DFT-r2SCAN run on calcium ruthenium iridium arsenide CaRuIrAs2 (space group I-4m2, No. 119) finished: total DOS at the Fermi energy calculated with SOC = 0.37 per eV per atom
r2SCAN+rVV10 run on La5GeS4 (space group I4/m, No. 87) finished: real part of the dielectric function at 633 nm = 1.3, dielectric loss factor ε″ at 633 nm wavelength = 5.8
r2SCAN+U run on Na3FeF6 (space group P21/c) finished: average Na Bader charge = 0.91 e, average Fe Bader charge = 2.13 e, average F Bader charge = -0.81 e
r2SCAN+U run on blödite-type Na2Mn(SO4)2·4H2O finished: electron band mass = 0.52 m₀
DFT-HSE06 run on sodium calcium iron chloride Na2CaFeCl6 (space group P1, No. 1) finished: largest magnitude of the magnetisation integrated over one Fe-centred atomic sphere = 3.63 μB
DFT-r2SCAN run on VNiRuGa intermetallic (space group I-4m2, No. 119) finished: nearest-neighbour Ni–Ga distance = 2.58 Å, nearest-neighbour V–Ni distance = 2.58 Å, nearest-neighbour V–Ru distance = 2.58 Å
DFT-r2SCAN run on BaSr3Zn8 intermetallic (space group P3m1, No. 156) finished: intraband plasma frequency = 3.61 eV, Fermi velocity vF (rms) = 4.70 ×10⁵ m/s, ρ·λ = 19.2 ×10⁻¹⁶ Ω m², smallest intraband plasma frequency = 3.10 eV, Drude plasma energy (maximum over directions) = 3.84 eV, ρλ along the most favorable axis = 17.9 ×10⁻¹⁶ Ω m²
r2SCAN+rVV10 run on Cs2RbOF (space group Cmcm, No. 63) finished: nearest-neighbour Rb–F distance = 2.74 Å, nearest-neighbour Rb–O distance = 2.78 Å, nearest-neighbour Cs–O distance = 2.82 Å